Calculated properties

transition-state theory on rev-vdW-DF2 predicts that an isolated Y adatom on NH-terminated TiN(111) (1 ML NH on the sites of the next N layer) (remark: the same calculation in r2SCAN+rVV10 missed its lab check on barriers; it has partly or wholly broken a bond of the surface; an idealized termination; the prefactor is assumed, and may be tenfold off) has a surface-diffusion hop rate per path, lowest-barrier direction, 25 °C of 3.3e-10 s⁻¹, a surface-diffusion hop rate per path, lowest-barrier direction, 100 °C of 1.2e-05 s⁻¹, a surface-diffusion hop rate per path, lowest-barrier direction, 250 °C of 2.2 s⁻¹ and a surface-diffusion hop rate per path, lowest-barrier direction, 400 °C of 1900 s⁻¹.
harmonic transition-state theory on RPBE//rev-vdW-DF2 predicts that the reaction Rh(CH2CHCHCH2)(Cp)* + O* → Rh(CH2CHCCH2)(Cp)* + OH* on Rh(111) (remark: an adsorbate's ring lies on the surface, and has nearly left its metal) has a lg(k$_{f}$/s⁻¹) at 200 °C, site-normalised, unit coverages of -4.8, a lg(k$_{f}$/s⁻¹) at 300 °C, site-normalised, unit coverages of -1.8 and a lg(k$_{f}$/s⁻¹) at 400 °C, site-normalised, unit coverages of 0.3.
PBEsol on HSE06 geometries predicts that a complex of a niobium atom occupying a hafnium lattice site and a zirconium atom occupying a hafnium lattice site (Nb$_{\mathrm{Hf}}$–Zr$_{\mathrm{Hf}}$) in m-hafnium oxide (charge -1, spin 1, about C1 symmetry, nucleus: O with 1 Zr at 1.99 Å, 1 Hf at 2.07 Å and 1 Nb at 2.12 Å, 2.12 Å from the atom with the most spin) has an isotropic part of the ¹⁷O hyperfine tensor of 3.92 MHz, an axial component of the ¹⁷O hyperfine tensor, (A∥ − A$_{iso}$)/2 of -1.12 MHz, a ¹⁷O quadrupolar coupling constant C$_{Q}$ of -1.37 MHz and a spin density integrated over the atom's Voronoi cell of 0.074 electrons.
rev-vdW-DF2 predicts that CH$_{3}$CH$_{2}$I* decomposition to CH$_{3}$CHI* + H* over Ir(111) in the presence of coadsorbed ethylcyclopentadienyl (EtCp) at 1.9 nm⁻² (1.61 nm² cell) (remark: this method missed its lab check on clean surfaces' barriers; any barrier to entering the layer is left out; a reactant or product has no intact minimum) has an E$_{a}$,app (from the gas-phase reactant) of 0.10 eV.
HSE06-D3(BJ)//r2SCAN+rVV10 predicts that the etch step *Al + *NH2 + HBr(g) → *Al-Br + NH3(g) (HBr turning NH2 into NH3; once the site has reacted with 1 HBr) on AlN(10$\bar{1}$0) surface passivated with one fluorine atom on every top-layer aluminum and one hydrogen atom on every top-layer nitrogen (0.93 nm² cell) (remark: not checked against measurements; a higher saddle may lie on the way; a lower path may exist; includes the relief of any strain from the step before; the reference surface relaxed to a lower form; the saddle covers only a later part of the step; the saddle covers only part of the step) has an E(TS) − E(adsorbed products) of 0.07 eV.
PBEsol on r2SCAN geometries gives vacancy-mediated lithium diffusion in hexagonal zirconium (Zr) (P6$_{3}$/mmc, No. 194) (on Zr's site, paired with a vacancy of Zr) (remark: not checked against measurements) a migration barrier within the (001) plane of 0.54 eV, an upper bound on the barrier to 3D long-range migration, E$_{m}$ of 0.68 eV, a peak energy of the highest impurity–vacancy exchange step, measured from the most strongly bound impurity–vacancy pair of 0.54 eV and a solute–vacancy binding energy (positive = attractive) of 0.06 eV.
HSE06 on r2SCAN geometries predicts that an O atom (bonded to 1 In and 3 Zn; 2.74 Å from the defect) at interstitial H (charge -1; as H on metal; nearest metals In at 1.9 Å, In at 2.0 Å, In at 2.2 Å, In at 3.0 Å and Zn at 3.3 Å) in amorphous ternary oxide containing indium and zinc in a mole ratio of 2 to 1 (remark: such values missed their lab check; a learned potential made the glass; usually not the lowest form at this charge; includes a lasting rearrangement of the glass) has an electric quadrupole coupling constant C_Q of the O-17 nucleus of -2.04 MHz.
PBE0-D3(BJ) on r2SCAN+rVV10 geometries gives the reaction La-O + H2 → La-H + H-O of one molecule with one La-O bond in LaAlO$_{3}$ with an amorphous structure (at one 2.68 Å bond picked as typical, with the attacked La bonded to 6 O, and the leaving O to 1 Al and 3 La at angles of 92°, 100° and 141° to the bond) (remark: not checked against measurements; a learned potential made the glass; other bonds change too; the search is unsure in glasses with a metal) an initial-state energy (molecule next to the bond) referenced to the free gas and the bare glass of 0.85 eV.
DFT (PBEsol) predicts that the band of the antisymmetric Mo-N stretch of N bonded to C and Mo (mixed with the C-N stretch of N bonded to C and Mo; rock of CH3 bonded to C; one mode per cell) at the reacting site after the step Si-H* + Mo(NtBu)2(NMe2)2 → Si-Mo(NtBu)2(NMe2)* + HNMe2 on Si(100)-(2×1), with one H on each dimer atom (1.2 nm² cell) (remark: the product may have lower forms) has a mean length of the bonds involved in the stretch of 1.755 Å.
r2SCAN ΔSCF predicts that a Zn atom (with a share of the trapped electrons; neighbours O at 1.95, 1.98 and 2.03 Å; nearest metal Zn at 2.45 Å; 2.58 Å from the defect) at interstitial H (charge -1; as a hydroxyl; nearest metals Zn at 2.3 Å, Ga at 2.4 Å, Ga at 2.5 Å, Zn at 2.6 Å and Ga at 3.3 Å) in amorphous Ga-Zn oxide (Ga:Zn = 2:1) (remark: not checked against measurements; a learned potential made the glass; it may ionize in a larger cell; metals trap two of the electrons; without the cell's charged background, about 0.2 eV higher per unit of positive charge) has a ΔE$_{B}$(Zn 2p) with respect to the pristine-film Zn average of -0.92 eV.
harmonic transition-state theory on rev-vdW-DF2 gives the reaction Ni(tmeda)Cl2* + Al(CH3)2Cl* → Ni(tmeda)Cl* + Al(CH3)2Cl2* on Al-terminated NiAl(100) (tmeda: tetramethylethylenediamine) (remark: this method missed its lab check on barriers; the barrier may be far too high, as the path may not begin at the reactant's lowest pose) a lg(k$_{f}$/s⁻¹) at 200 °C, site-normalised, unit coverages of -1.0, a lg(k$_{f}$/s⁻¹) at 300 °C, site-normalised, unit coverages of 1.6, a lg(k$_{f}$/s⁻¹) at 400 °C, site-normalised, unit coverages of 3.4 and a log₁₀(k_−1/s⁻¹), reverse step, per site with θ = 1 for each reacting adsorbate, T = 300 °C of 2.8.
HSE06 on r2SCAN+rVV10 geometries predicts that wurtzite AlN with 25% Dy on the cation sublattice (stress-free, one quasi-random Al36Dy12N48 cell) (remark: this method missed its lab check; 4f levels left out) has a theoretical band-gap energy (counting any defect levels) of 4.10 eV.
r2SCAN ΔSCF on r2SCAN+rVV10 geometries predicts that a Mo atom (bonded to 6 C) of intact adsorbed Mo(CO)6 on hydroxylated wurtzite ZnO(0001), with 5.6 bridging OH per nm² (coverage 0.92 per nm²) (remark: its lab check passed, but had no case like this; the slab has an unscreened polarization field; the slab's own field lowers the top's lines by roughly 0.2 eV against the substrate's; its calibration, in a metal, may not carry over; a bond of the surface opens; less sure for a transition metal in a compound) has a Mo 3d5/2 core-level binding energy (CLBE, from the surface's pre-adsorption vacuum level, aligned to one measured peak) of 231.05 eV.
PBEsol ΔSCF on r2SCAN+rVV10 geometries gives an O atom (in C5HF6O2; bonded to C, and to In of the surface; accepting an H bond from O; one of 2 alike) of reacted hexafluoroacetylacetone (enol) (split into C5HF6O2 (on In) and H (on O)) on hydroxylated cubic bixbyite In$_{2}$O$_{3}$(111) (3.4 bridging OH/nm²) (coverage 0.56 per nm²) (remark: not checked against measurements; other products may be lower) a core-level O 1s binding-energy shift relative to O bonded to C in gaseous Hhfac of -2.58 eV.
RPBE on rescaled r2SCAN geometries predicts that a free-standing 1.28 nm thick (100) film of NiSi (Pnma) (20 atomic layers, both faces Si-terminated and cut 0.87 Å above the next Ni layer, with 5.4 H atoms/nm² adsorbed in an ordered layer on the top face, 300 K, current along [010]) (remark: not checked against measurements) has a ballistic conductance per unit width of 6.70 G₀/nm, a Sharvin conductance per unit area of 0.399 ×10¹⁵ S/m², a ballistic conductance per area normalized to the bulk value of 0.709, a σ/σ$_{bulk}$ in the constant relaxation time approximation with τ = τ$_{bulk}$ of 0.461 and a fraction of the adsorbate-free film's ballistic conductance along the same lattice direction of 0.773.
rev-vdW-DF2 gives SiBr3 adsorbed on Mo/Si-terminated tetragonal MoSi2(110) a shortest interfacial Br–Mo bond, adsorbate Br to surface Mo of 2.73 Å, a shortest interfacial Si–Mo bond, adsorbate Si to surface Mo of 2.48 Å, a shortest Si-Si bond length at the adsorbate/surface interface of 2.76 Å and a longest bromine-silicon bond length in the adsorbate of 2.60 Å.
r2SCAN+rVV10 with HSE06 band edges gives a ruthenium interstitial (Ru$_{\mathrm{i}}$) in orthorhombic antimony selenide (remark: a lower state may be missing; such peaks were too low in GaN) a vertical emission energy for radiative hole capture by the -2 state of 0.47 eV.
ωB97M-V/SMD//B3LYP-D4 gives the second intermediate in the aqueous cleavage of the Ge-Ge bond of Ge(GeH3)(OH)2-GeH3 (a cluster model of germanium) by HF2⁻ (no further explicit waters, etchant at 1 mol/L, associative path; at this point: with the bond broken and a new group on the center) an IAO atomic charge at the Ge centre of 1.40 e, an IAO atomic charge on the departing Ge atom of -0.39 e and a Ge-F Wiberg bond order (new bond) of 0.58.
r2SCAN meta-GGA predicts that ordered Ta-for-Mo substitution (1 per 16 Mo sites) in molybdenum (Mo) (Im$\bar{3}$m, No. 229) (neutral Mo15Ta cell of symmetry Pm-3m, in tension along [100], other stresses relaxed) has an ε$_{trans}$ along [010] at ε$_{axial}$ = +13.4% of -3.5 %, an ε$_{trans}$ along [010] at ε$_{axial}$ = +15% of -4.1 % and an ε$_{trans}$ along [010] at ε$_{axial}$ = +17.5% of -5.0 %.
PBEsol + Landauer transport predicts that Ru at the Σ17 (410)[001] symmetric tilt grain boundary in fcc Cu (substituting for Cu, 3.79 solute atoms per nm²) (remark: the same calculation in r2SCAN missed its lab check on pure metals' clean boundaries; what a magnetic solute adds depends strongly on the functional; the functionals differ on the solute's moment; may not be converged; its magnetic state is unsure) has an added area-specific resistance vs. the undoped boundary of 0.406 fΩ m², an area-specific resistance of 0.534 fΩ m², a mean electron reflection probability of 37.8 % and a Landauer G/A of 0.7080 ×10¹⁵ S/m².
HSE06 ΔSCF on r2SCAN geometries gives an O atom (neighbours Zn at 1.94 Å (which has 4 O), Zn at 1.97 Å (4 O), In at 2.08 Å (5 O), Zn at 2.47 Å (5 O); 3.86 Å from the defect) at an O vacancy (charge +2; the missing O was bonded to 1 In and 3 Zn; nearest metals Zn at 1.9 Å, Zn at 2.1 Å, In at 2.5 Å, Zn at 2.6 Å and Zn at 3.1 Å) in amorphous InGaZnO_x (In/Ga/Zn molar ratio 2/1/3) (remark: not checked against measurements; a learned potential made the glass; without the cell's charged background, about 0.2 eV higher per unit of positive charge) a ΔE$_{B}$(O 1s) with respect to the pristine-film O average of -0.60 eV.
PBEsol on HSE06 geometries predicts that a complex of an arsenic atom occupying a nitrogen lattice site and a lithium atom occupying a gallium lattice site (As$_{\mathrm{N}}$–Li$_{\mathrm{Ga}}$) in wurtzite gallium nitride (charge -1, spin 1/2, about C3v symmetry, nucleus: Ga with 4 N at 1.90 to 1.97 Å and 1 Li at 2.64 Å, 4.64 Å from the atom with the most spin, mean of 3 alike) has an e²qQ/h for ⁶⁹Ga of -9.82 MHz and a spin density integrated over the atom's Voronoi cell of 0.007 electrons.
RPBE predicts that P replacing Ti at the (101) twin boundary of C54-type TiSi$_{2}$ (1.24 solute atoms per nm², with a the shortest axis and c the longest) (remark: not checked against measurements) has a segregation energy from the same sort of site in bulk TiSi$_{2}$ (negative if bound) at the most stable site of -0.52 eV.
r2SCAN+rVV10 predicts that the reaction Hf* + 4 F* + 4 SiCl4(g) → Hf vacancy + HfCl4(g) + 4 SiFCl3(g) at a top Hf atom (originally bonded to 6 F; already out on the surface, 6.3 Å from its lattice site) on fluorinated ($\bar{1}$11) surface of monoclinic HfO$_{2}$ with 18.3 F atoms per nm² (in a rebuilt form of the surface, 1.31 nm² cell) (remark: this method missed its lab check on which materials etch; the surface has many rebuilt forms, and lower ones may exist; the surface is metastable, as it has a lower form) has an overall energy of reaction per atom etched of 1.18 eV.
LAK on r2SCAN geometries gives a Ga atom (bonded to 4 O; 3.13 Å from the defect) at an O vacancy holding two H (charge 0; as two H on metals; the missing O was bonded to 3 In and 1 Ga; nearest metals Ga at 1.9 Å, In at 2.3 Å, In at 2.4 Å, In at 2.8 Å and Zn at 3.3 Å) in amorphous InGaZnO4 of low density (5.53 g/cm³) (remark: such values missed their lab check; a learned potential made the glass; includes a lasting rearrangement of the glass) a ⁷¹Ga NMR quadrupolar coupling parameter C_Q of -14.1 MHz.
rev-vdW-DF2 predicts that *CH$_{3}$CO → *CH$_{2}$CO + *H on the Al/Ru-terminated RuAl(110) facet (remark: not checked against measurements) has a reaction energy for separately adsorbed reactants and products of 0.02 eV.
PBEsol on HSE06 geometries gives Be on C's site next to O on C's site in C (Fd-3m) (charge +1, spin 1/2, about Cs symmetry, nucleus: C with 4 C at 1.53 to 1.56 Å, 2.42 Å from the atom with the most spin, mean of 2 alike) an A$_{iso}$(¹³C) of 10.7 MHz, an anisotropic ¹³C HFC A$_{aniso}$ (A∥ = A$_{iso}$ + 2A_aniso) of 4.25 MHz and a spin density integrated over the atom's Voronoi cell of 0.030 electrons.
r2SCAN ΔSCF on r2SCAN+rVV10 geometries predicts that a surface Co atom (bonded to 9 Co, and to Si of the adsorbate; 0.1 Å below the adsorbate-free surface's top heavy atom; one of 3 alike) beside reacted SiBr4 (split into BrSi (on Co) and 3 × Br (on Co)) on clean (0001) surface of cobalt (coverage 1.19 per nm²) (remark: its lab check passed, but had no case like this; its calibration, in a metal, may not carry over; other products may be lower; about the mean of a spin-split line) has a binding energy of the Co 2p3/2 photoemission line (zero at the Fermi level, calibrated using one measured line) of 778.42 eV.
r2SCAN on r2SCAN+rVV10 geometries predicts that an Al atom (in CH3AlCl; bonded to C and Cl, and to 2 Cl of the surface) of reacted AlMe2Cl (split into CH3AlCl2 (with Cl from the slab, on Cl) and CH3 (on Si)) on Si$_{0.5}$Ge$_{0.5}$(100)(2×1) surface with one chlorine atom bonded to each end of every dimer (coverage 0.82 per nm²) (remark: one random arrangement of the alloy; other products may be lower) has an initial-state Bader charge of Al (no core hole) of 2.33 e, a q$_{Bader}$(Al) with the core hole (hole charge included) of 2.41 e and a Bader electrons gained by the adsorbate upon core-hole creation (overestimates the charge transfer) of 0.41.
RPBE on r2SCAN geometries predicts that Sn migration by the vacancy mechanism in NbC (Fm-3m) (on C's site, paired with a vacancy of C) (remark: not checked against measurements; the ideal crystal is unstable in this method; activation energies built on it missed their lab check) has an E$_{m}$ (3D) of 2.61 eV and a peak energy of the highest impurity–vacancy exchange step, measured from the most strongly bound impurity–vacancy pair of 2.32 eV.
binary-encounter-Bethe (BEB) theory on G0W0 levels//ωB97X-D3(BJ) predicts that gaseous MoMeCl2 (name: dichloro(methyl)molybdenum) (remark: not checked against measurements) has a maximum total electron ionization cross section σ$_{max}$ of 15.8 Å² and an electron kinetic energy at the ionisation cross-section peak (E$_{peak}$) of 68 eV.
rev-vdW-DF2//r2SCAN+rVV10 gives the reaction H2O → OH* + H* (dissociative adsorption) on adsorbate-free Pt(111) (1.07 nm² cell) (remark: not checked against measurements; its electronic state is in doubt) an E$_{ads}$ of the unreacted molecule (negative = bound) of -0.37 eV, a ΔE$_{rxn}$ from the separated reactants to the product of 0.36 eV and a reaction energy relative to the separated reactants, product at the best site found of 0.32 eV.